optB88-vdW gives monoclinic K$_{2}$CoI$_{4}$ (space group P2$_{1}$/m) ((001) biaxial strain, ε = +1.6%) a magnetic moment per atom of 0.43 μB/atom.
DFT-PBE gives rhombohedral AgCrS$_{2}$ (space group R3m) (uniaxial strain ε = -1% along [0001]) a magnetic moment per atom of 0.75 μB/atom.